Within DFT-HSE06, MnSrBaO4 (I4mm, tetragonal) is found to have a largest local spin magnetic moment μ_spin of 2.724 μ_B.
Within DFT-r2SCAN, ErKO2 (R-3m, rhombohedral) (uniaxial strain ε = +0.8% along [0001]) is found to have a largest local spin magnetic moment μ_spin of 2.922 μ_B.
Within DFT-PBEsol, NiTiO3 (R32) (-4.5% biaxial strain in the (0001) plane) (remark: not the ground state) is found to have a largest local spin magnetic moment μ_spin of 1.463 μ_B, a ΔE vs. the undeformed cell of 40.60 meV atom⁻¹ and a ⟨σ∥⟩ (tension positive) of -14.93 GPa. Measurements on unstrained NiTiO3 (trigonal, R-3) find an ordered moment of 2.2 μB (for Ni, 4.2 K).
Within DFT-HSE06, NbGdO4 (C2/c, monoclinic) is found to have a largest local spin magnetic moment μ_spin of 6.940 μ_B.
Within DFT-r2SCAN, NiO (R-3m, rhombohedral) (uniaxial strain ε = +1.5% along [1-100]) is found to have a largest local spin magnetic moment μ_spin of 1.559 μ_B, a ΔE vs. the undeformed cell of 1.424 meV atom⁻¹ and a uniaxial normal stress (compression negative) of 3.648 GPa. In the lab, unstrained NiO (rhombohedral, R-3m) shows an ordered moment of 2 μB (for Ni, neutron diffraction).
Within HSE12s, Al2CoSO8 (Cmmm, orthorhombic) is found to have a largest local spin magnetic moment μ_spin of 1.122 μ_B.
VTiMnSe4 (Cm, monoclinic) (ferromagnetic alignment) was studied in DFT-r2SCAN, where its largest local spin magnetic moment μ_spin equals 4.304 μ_B.
Within DFT-r2SCAN, SnNi4SiO8 (F-43m, cubic) (↑↑↓↓ spin order) is found to have a largest local spin magnetic moment μ_spin of 1.665 μ_B and a relative energy E_rel (ferromagnetic start = 0) of 11.84 meV per Ni atom.
GaIrRuCr (R3m, rhombohedral) (uniaxial strain ε = -2% along [1-100]) was studied in HSEsol (remark: doubtful: the result may have an error that comes from the set-up or the analysis), where its largest local spin magnetic moment μ_spin equals 2.611 μ_B.
Within rVV10, C14H24N2NiO15P4 (C2/c, monoclinic) ((001) plane strained biaxially by +1%) is found to have a largest local spin magnetic moment μ_spin of 1.592 μ_B.
A sheet of PuBr3 was studied in BLYP+U, where its largest local spin magnetic moment μ_spin equals 5.097 μ_B.
Within DFT-HSE06, TiHf2O5 (Cmc21, orthorhombic) (external pressure of 4 GPa) is found to have a largest local spin magnetic moment μ_spin of 1.371 μ_B.
Within DFT-r2SCAN, MoRb2OCl5 (I4mm, tetragonal) ((110) plane strained biaxially by +2%) is found to have a largest local spin magnetic moment μ_spin of 0.876 μ_B, a ΔE vs. the undeformed cell of 1.143 meV atom⁻¹ and a ⟨σ∥⟩ (tension positive) of 0.387 GPa.
Within DFT-r2SCAN, Mn4BaO7 (P63/m, hexagonal) (remark: not the ground state; doubtful) is found to have a largest local spin magnetic moment μ_spin of 3.945 μ_B.
Ce2O2S (P-3m1, trigonal) (+3% biaxial strain parallel to (0001), zero out-of-plane strain) was studied in DFT-PBEsol, where its largest local spin magnetic moment μ_spin equals 0.811 μ_B, its ΔE vs. the undeformed cell equals 24.44 meV atom⁻¹ and its ⟨σ∥⟩ (tension positive) equals 6.780 GPa.
Within DFT-r2SCAN, UNCl (P4/nmm, tetragonal) (uniaxial strain ε = +3% along [001]) is found to have a largest local spin magnetic moment μ_spin of 1.979 μ_B.
Co4SrBaO8 (P-3, trigonal) (uniaxial strain ε = +3% along [0001]) was studied in DFT-r2SCAN, where its largest local spin magnetic moment μ_spin equals 2.545 μ_B.
MnZn3Te4 (R3m) (spins up-up-down) was studied in LDA+U, where its largest local spin magnetic moment μ_spin equals 4.318 μ_B and its E − E(FM start) equals -8.097 meV per Mn atom.
Within DFT (LDA), MnZn4Se4Te (I-4, tetragonal) is found to have a largest local spin magnetic moment μ_spin of 4.107 μ_B, a MAE (positive for easy axis) of 0.001 meV atom⁻¹, a Ku of 0.007 MJ/m³ and an orbital contribution to the magnetic moment of the most magnetic element of 0.023 μ_B.
ZnCuS2O8 (C2/m, monoclinic) ((001) plane strained biaxially by +0.75%) was studied in HISS, where its largest local spin magnetic moment μ_spin equals 0.848 μ_B.
InV2O6 (C2/m, monoclinic) (+2.25% biaxial strain parallel to (001), zero out-of-plane strain) was studied in DFT-HSE06, where its largest local spin magnetic moment μ_spin equals 0.591 μ_B.
Cu4NbHf3 (P4/mmm, tetragonal) was studied in DFT-PBEsol (remark: doubtful), where its largest local spin magnetic moment μ_spin equals 0.127 μ_B.
Within DFT-HSE06, CrRbSe2 (R-3m, rhombohedral) (spin spiral with a rotation angle of 90°) is found to have a largest local spin magnetic moment μ_spin of 3.101 μ_B.
Mn2CaO5 (Pmmn, orthorhombic) was studied in AM05, where its largest local spin magnetic moment μ_spin equals 2.421 μ_B.
IrCs4S4 (C2/m, monoclinic) (uniaxial strain ε = +3% along [100]) was studied in PBEsol+SOC (remark: not the ground state), where its largest local spin magnetic moment μ_spin equals 1.220 μ_B and its largest single-atom μ_orb (magnitude) equals 0.310 μ_B.
Within DFT-HSE06, Fe3N2 (I4/mmm, tetragonal) (moments aligned ferromagnetically) is found to have a largest local spin magnetic moment μ_spin of 3.562 μ_B.
Within rVV10, C12H10CuN12 (P-1, triclinic) is found to have a largest local spin magnetic moment μ_spin of 0.617 μ_B.
Within DFT-HSE06, MnTe (P63/mmc) (-1% biaxial strain in the (0001) plane) is found to have a largest local spin magnetic moment μ_spin of 4.304 μ_B. As measured, unstrained MnTe (NiAs type, P63/mmc) has an ordered moment of 5 μB (for Mn).
Within PBEsol+U, AlCr2LaO6 (R3, rhombohedral) (remark: not the ground state) is found to have a largest local spin magnetic moment μ_spin of 2.871 μ_B.
Within DFT-HSE06, CrN (I4/mmm, tetragonal) (uniaxial strain ε = -3% along [100]) is found to have a largest local spin magnetic moment μ_spin of 2.668 μ_B. Measurements on unstrained CrN (phase not stated) find an ordered moment of 2.36 μB (for Cr, 4.2 K, low-temperature distorted phase, neutron diffraction).
rutile VO2 (ferromagnetic alignment) was studied in DFT-HSE06, where its largest local spin magnetic moment μ_spin equals 1.023 μ_B.
Within MGGAC, VCoSb (F-43m) (spins parallel) is found to have a largest local spin magnetic moment μ_spin of 1.683 μ_B.